At the r2SCAN level, tetragonal Mn4FeIr [P4mm] shows a calculated energy band gap of 0.00 eV.
At the r2SCAN+U level, orthorhombic Ti6O11 [Amm2] shows a net magnetic moment μ of 0.06 Bohr magnetons per atom.
At the r2SCAN+rVV10 level, monoclinic cobalt(II) chloride [Cm] shows a formation energy from the elements of -1.03 eV per atom. Measurements on CoCl2 (hexagonal, R-3m) find a formation enthalpy of -312.5 kJ/mol (298 K).
At the r2SCAN level, the (11-20) surface of trigonal ScMgIn [P3m1] shows an E_vac − EF of 3.94 eV.
According to PBEsol+DMFT at 600 K with U = 2.5 eV and J = 0.7 eV, paramagnetic, hexagonal CrRh [P63/mmc] (u: 2.5, j: 0.7, kelvin: 600) has a DMFT gap in the paramagnetic phase of 0.0 eV, an effective mass enhancement from dynamical mean-field theory of 1.5, a Sommerfeld coefficient γ per formula unit from DMFT of 10.0 mJ/(mol K²), a max. long-lived local moment mz (DMFT, PM phase) of 0.9 μ_B and a maximum DMFT instantaneous local moment √⟨m_z²⟩ of 2.33 μ_B.
According to HSE06, monoclinic AuInCl4 [C2/c] has a calculated energy band gap of 2.83 eV.
According to r2SCAN+D4, triclinic P4N2H4S5 [P1] has a formation energy from the elements of -0.27 eV per atom.
According to r2SCAN0, elpasolite Cs2NaScF6 [Fm-3m] has a formation energy from the elements of -3.67 eV per atom.